compound & space group & system & theory & result \\
\hline
Au & Fm-3m & -1.5% biaxial strain in the (111) plane & N12 & resistivity–mean free path product in the basal plane 8.359 10⁻¹⁶ Ω m²; c-axis resistivity scaling figure of merit (ρ0λ) 8.563 10⁻¹⁶ Ω m²; average in-plane stress (tensile positive) -2.836 GPa \\
trigonal PdAgCu & P3m1, trigonal & - & r2SCAN meta-GGA & resistivity–mean free path product in the basal plane 8.536 10⁻¹⁶ Ω m²; c-axis resistivity scaling figure of merit (ρ0λ) 12.59 10⁻¹⁶ Ω m² \\
Ru3InSi2 & P4/mmm & - & DFT (PBEsol) & resistivity–mean free path product in the basal plane 9.597 10⁻¹⁶ Ω m²; c-axis resistivity scaling figure of merit (ρ0λ) 15.52 10⁻¹⁶ Ω m²; Poisson's ratio (Voigt–Reuss–Hill average) 0.319; polycrystalline longitudinal elastic wave velocity vl 6.027 km s⁻¹; shear sound speed (polycrystalline) 3.106 km s⁻¹; Debye temperature (elastic) 433.6 K \\
tetragonal Ta4CuGa & I422, tetragonal & - & DFT (PBEsol) & resistivity–mean free path product in the basal plane 21.33 10⁻¹⁶ Ω m²; c-axis resistivity scaling figure of merit (ρ0λ) 11.79 10⁻¹⁶ Ω m²; Poisson's ratio (Voigt–Reuss–Hill average) 0.276; polycrystalline longitudinal elastic wave velocity vl 4.932 km s⁻¹; shear sound speed (polycrystalline) 2.744 km s⁻¹; Debye temperature (elastic) 360.4 K \\
trigonal Ru2Ni & P-3m1, trigonal & biaxial ε∥ = +2.4%, (0001) plane & DFT (PBEsol) & resistivity–mean free path product in the basal plane 3.843 10⁻¹⁶ Ω m²; c-axis resistivity scaling figure of merit (ρ0λ) 6.577 10⁻¹⁶ Ω m²; strain energy per atom 27.78 meV atom⁻¹; average in-plane stress (tensile positive) 14.03 GPa \\
tetragonal La2ZnO2 & I4/mmm, tetragonal & - & DFT (PBEsol) & resistivity–mean free path product in the basal plane 14.28 10⁻¹⁶ Ω m²; Poisson's ratio (Voigt–Reuss–Hill average) 0.328; polycrystalline longitudinal elastic wave velocity vl 3.833 km s⁻¹; shear sound speed (polycrystalline) 1.938 km s⁻¹; Debye temperature (elastic) 233.7 K \\
tetragonal V2Ir3Ga & P4/mmm, tetragonal & - & DFT (PBEsol) & resistivity–mean free path product in the basal plane 6.705 10⁻¹⁶ Ω m²; c-axis resistivity scaling figure of merit (ρ0λ) 11.22 10⁻¹⁶ Ω m²; Poisson's ratio (Voigt–Reuss–Hill average) 0.301; polycrystalline longitudinal elastic wave velocity vl 5.421 km s⁻¹; shear sound speed (polycrystalline) 2.894 km s⁻¹; Debye temperature (elastic) 403.6 K \\
tetragonal Hf2Nb2Cu & I4/mmm, tetragonal & - & DFT (PBEsol) & resistivity–mean free path product in the basal plane 7.349 10⁻¹⁶ Ω m²; c-axis resistivity scaling figure of merit (ρ0λ) 18.73 10⁻¹⁶ Ω m²; Poisson's ratio (Voigt–Reuss–Hill average) 0.337; polycrystalline longitudinal elastic wave velocity vl 4.351 km s⁻¹; shear sound speed (polycrystalline) 2.156 km s⁻¹; Debye temperature (elastic) 276.0 K \\
tetragonal Ta2SiP3 & P-4m2, tetragonal & - & DFT (PBEsol) & resistivity–mean free path product in the basal plane 17.34 10⁻¹⁶ Ω m²; c-axis resistivity scaling figure of merit (ρ0λ) 43.44 10⁻¹⁶ Ω m²; Poisson's ratio (Voigt–Reuss–Hill average) 0.273; polycrystalline longitudinal elastic wave velocity vl 5.902 km s⁻¹; shear sound speed (polycrystalline) 3.297 km s⁻¹; Debye temperature (elastic) 446.3 K \\
rhombohedral YNiSi2 & R-3m, rhombohedral & - & r2SCAN meta-GGA & resistivity–mean free path product in the basal plane 15.03 10⁻¹⁶ Ω m²; c-axis resistivity scaling figure of merit (ρ0λ) 17.30 10⁻¹⁶ Ω m² \\
rhombohedral GaZn2Ge & R3m, rhombohedral & - & r2SCAN meta-GGA & resistivity–mean free path product in the basal plane 9.640 10⁻¹⁶ Ω m²; c-axis resistivity scaling figure of merit (ρ0λ) 5.479 10⁻¹⁶ Ω m² \\
trigonal Lu2N & P-3m1, trigonal & - & DFT (PBEsol) & resistivity–mean free path product in the basal plane 12.57 10⁻¹⁶ Ω m²; c-axis resistivity scaling figure of merit (ρ0λ) 14.72 10⁻¹⁶ Ω m² \\
tetragonal YZr3 & P4/mmm, tetragonal & - & r2SCAN meta-GGA & resistivity–mean free path product in the basal plane 13.12 10⁻¹⁶ Ω m²; c-axis resistivity scaling figure of merit (ρ0λ) 12.63 10⁻¹⁶ Ω m² \\
tetragonal LaHfCu2 & P4/mmm, tetragonal & - & DFT (PBEsol) & resistivity–mean free path product in the basal plane 8.085 10⁻¹⁶ Ω m²; c-axis resistivity scaling figure of merit (ρ0λ) 11.41 10⁻¹⁶ Ω m² \\
tetragonal Mo3In & P4/mmm, tetragonal & - & r2SCAN meta-GGA & resistivity–mean free path product in the basal plane 14.16 10⁻¹⁶ Ω m²; c-axis resistivity scaling figure of merit (ρ0λ) 17.82 10⁻¹⁶ Ω m² \\
tetragonal Mg4ZnSn & P4/mmm, tetragonal & - & DFT (PBEsol) & resistivity–mean free path product in the basal plane 16.10 10⁻¹⁶ Ω m²; c-axis resistivity scaling figure of merit (ρ0λ) 18.04 10⁻¹⁶ Ω m²; Poisson's ratio (Voigt–Reuss–Hill average) 0.259; polycrystalline longitudinal elastic wave velocity vl 4.746 km s⁻¹; shear sound speed (polycrystalline) 2.706 km s⁻¹; Debye temperature (elastic) 311.5 K \\
tetragonal AgYPd2 & P4/mmm, tetragonal & - & r2SCAN meta-GGA & resistivity–mean free path product in the basal plane 16.52 10⁻¹⁶ Ω m²; c-axis resistivity scaling figure of merit (ρ0λ) 18.67 10⁻¹⁶ Ω m² \\
fcc Ir & - & biaxial ε∥ = -1.6%, (111) plane & DFT (PBEsol) & resistivity–mean free path product in the basal plane 3.689 10⁻¹⁶ Ω m²; c-axis resistivity scaling figure of merit (ρ0λ) 3.505 10⁻¹⁶ Ω m²; strain energy per atom 19.84 meV atom⁻¹; average in-plane stress (tensile positive) -14.78 GPa \\
tetragonal MgTiGa2 & P4/mmm, tetragonal & constrained to the MgZrGa2 lattice & DFT (PBEsol) & resistivity–mean free path product in the basal plane 15.72 10⁻¹⁶ Ω m²; c-axis resistivity scaling figure of merit (ρ0λ) 14.23 10⁻¹⁶ Ω m² \\
rhombohedral Ta2CoAl3 & R-3m, rhombohedral & - & DFT (PBEsol) & resistivity–mean free path product in the basal plane 13.38 10⁻¹⁶ Ω m²; c-axis resistivity scaling figure of merit (ρ0λ) 11.77 10⁻¹⁶ Ω m²; Poisson's ratio (Voigt–Reuss–Hill average) 0.235; polycrystalline longitudinal elastic wave velocity vl 5.961 km s⁻¹; shear sound speed (polycrystalline) 3.510 km s⁻¹; Debye temperature (elastic) 476.1 K \\
trigonal MgCuInSn & P3m1, trigonal & - & DFT (PBEsol) & resistivity–mean free path product in the basal plane 14.84 10⁻¹⁶ Ω m²; c-axis resistivity scaling figure of merit (ρ0λ) 16.29 10⁻¹⁶ Ω m²; Poisson's ratio (Voigt–Reuss–Hill average) 0.276; polycrystalline longitudinal elastic wave velocity vl 3.995 km s⁻¹; shear sound speed (polycrystalline) 2.224 km s⁻¹; Debye temperature (elastic) 264.6 K \\
NbAu3 & P4/mmm & - & r2SCAN meta-GGA & resistivity–mean free path product in the basal plane 7.791 10⁻¹⁶ Ω m²; c-axis resistivity scaling figure of merit (ρ0λ) 17.45 10⁻¹⁶ Ω m² \\
Sc2GaAl3 & R-3m & - & DFT (PBEsol) & resistivity–mean free path product in the basal plane 14.34 10⁻¹⁶ Ω m²; c-axis resistivity scaling figure of merit (ρ0λ) 13.61 10⁻¹⁶ Ω m²; Poisson's ratio (Voigt–Reuss–Hill average) 0.188; polycrystalline longitudinal elastic wave velocity vl 7.069 km s⁻¹; shear sound speed (polycrystalline) 4.380 km s⁻¹; Debye temperature (elastic) 554.3 K \\
HfCuAl & P-6m2 & - & DFT (PBEsol) & resistivity–mean free path product in the basal plane 15.26 10⁻¹⁶ Ω m²; c-axis resistivity scaling figure of merit (ρ0λ) 11.59 10⁻¹⁶ Ω m²; Poisson's ratio (Voigt–Reuss–Hill average) 0.253; polycrystalline longitudinal elastic wave velocity vl 5.063 km s⁻¹; shear sound speed (polycrystalline) 2.910 km s⁻¹; Debye temperature (elastic) 381.6 K \\
tetragonal NbRh2Cu & P4/mmm, tetragonal & constrained to the ZrRh2Cu lattice & DFT (PBEsol) & resistivity–mean free path product in the basal plane 21.29 10⁻¹⁶ Ω m²; c-axis resistivity scaling figure of merit (ρ0λ) 23.73 10⁻¹⁶ Ω m² \\
trigonal MgLaAu2Zn2 & P-3m1, trigonal & - & DFT (PBEsol) & resistivity–mean free path product in the basal plane 11.96 10⁻¹⁶ Ω m²; c-axis resistivity scaling figure of merit (ρ0λ) 16.52 10⁻¹⁶ Ω m²; Poisson's ratio (Voigt–Reuss–Hill average) 0.404 \\
tetragonal HfMo3 & P4/mmm, tetragonal & - & r2SCAN meta-GGA & resistivity–mean free path product in the basal plane 6.808 10⁻¹⁶ Ω m²; c-axis resistivity scaling figure of merit (ρ0λ) 7.054 10⁻¹⁶ Ω m² \\
Y2ZrZn & P4mm & on the lattice of Sc2ZrZn & DFT (PBEsol) & resistivity–mean free path product in the basal plane 9.995 10⁻¹⁶ Ω m²; c-axis resistivity scaling figure of merit (ρ0λ) 19.06 10⁻¹⁶ Ω m² \\
tetragonal LaScS2 & P4/mmm, tetragonal & - & r2SCAN meta-GGA & resistivity–mean free path product in the basal plane 10.79 10⁻¹⁶ Ω m²; c-axis resistivity scaling figure of merit (ρ0λ) 10.17 10⁻¹⁶ Ω m² \\
LaCuAs2 & R-3m & on the lattice of LaIrAs2 & DFT (PBEsol) & resistivity–mean free path product in the basal plane 7.904 10⁻¹⁶ Ω m²; c-axis resistivity scaling figure of merit (ρ0λ) 11.01 10⁻¹⁶ Ω m² \\
cubic Pt & Fm-3m, cubic & biaxial ε∥ = +0.75%, (111) plane & LDA (VWN) & resistivity–mean free path product in the basal plane 3.666 10⁻¹⁶ Ω m²; c-axis resistivity scaling figure of merit (ρ0λ) 3.277 10⁻¹⁶ Ω m² \\
tetragonal NiCuZnAl & P4mm, tetragonal & constrained to the PdCuZnAl lattice & r2SCAN meta-GGA & resistivity–mean free path product in the basal plane 8.152 10⁻¹⁶ Ω m²; c-axis resistivity scaling figure of merit (ρ0λ) 8.810 10⁻¹⁶ Ω m² \\